Calculated properties

gaseous As(CF3)3, name: tris(trifluoromethyl)arsine
functional: ωB97M-V without VV10//ωB97X-D3(BJ)
μ: 1.52 D

gaseous RuH(CH3)(CO)4
functional: ωB97X-D3(BJ)
dipole moment μ: 0.93 D

single gas-phase pair of neutral Mo and Cs atoms, lowest electronic state found, positive if the Cs end is positive
functional: scalar-relativistic r²SCAN
dipole moment at a separation of 0.35 Å: -4.32 D
dipole moment at a separation of 0.4 Å: -4.17 D
dipole moment at a separation of 0.45 Å: -3.70 D
dipole moment at a separation of 0.5 Å: -3.38 D
dipole moment at a separation of 0.6 Å: 1.56 D
dipole moment at a separation of 0.7 Å: -1.31 D

gaseous TiF2(OH)2, name: difluorodihydroxotitanium
functional: ωB97M-V without VV10//ωB97X-D3(BJ)
μ: 3.20 D

gaseous HfI4
functional: PBE0-D3(BJ)
electric dipole moment: 0.00 D
energy of the highest occupied molecular orbital: -7.90 eV
computed HOMO-LUMO energy gap: 5.34 eV
vibrational zero-point energy: 6.4 kJ mol⁻¹
standard molar entropy at 298 K: 426 J/(mol K)
harmonic wavenumber of the strongest infrared band: 218 cm⁻¹

single gas-phase pair of neutral Li and Al atoms, lowest electronic state found, positive if the Al end is positive
functional: scalar-relativistic r²SCAN
dipole moment at a separation of 0.6 Å: -0.15 D
dipole moment at a separation of 0.7 Å: -0.47 D
dipole moment at a separation of 0.8 Å: -0.81 D
dipole moment at a separation of 0.9 Å: -1.12 D
dipole moment at a separation of 1 Å: -1.36 D
dipole moment at a separation of 1.1 Å: -1.52 D

gaseous Ag(hfac)(PMe3), hfac: hexafluoroacetylacetonato
functional: PBE0-D3(BJ)
electric dipole moment: 9.63 D
energy of the highest occupied molecular orbital: -6.82 eV
computed HOMO-LUMO energy gap: 5.17 eV
vibrational zero-point energy: 474.8 kJ mol⁻¹
standard molar entropy at 298 K: 655 J/(mol K)
harmonic wavenumber of the strongest infrared band: 1183 cm⁻¹

single gas-phase pair of neutral Kr and Sb atoms, lowest electronic state found, positive if the Sb end is positive
functional: scalar-relativistic r²SCAN
dipole moment at a separation of 3.5 Å: -0.43 D
dipole moment at a separation of 3.75 Å: -0.25 D

gaseous CH2CHCCH
functional: PBE0-D3(BJ)
dipole moment μ: 0.43 D
HOMO level: -7.22 eV
computed HOMO–LUMO energy gap: 6.16 eV
E_ZPE: 161.0 kJ mol⁻¹
standard molar entropy at 298 K: 277 J/(mol K)

gaseous Sn(CH3)Cl3
functional: ωB97X-D3(BJ)
dipole moment μ: 3.38 D

gaseous Ni(OMe), name: methoxonickel
functional: ωB97M-V without VV10//ωB97X-D3(BJ)
μ: 3.47 D

gaseous TaF4(OH), name: tetrafluoro(hydroxo)tantalum
functional: ωB97M-V without VV10//ωB97X-D3(BJ)
μ: 2.21 D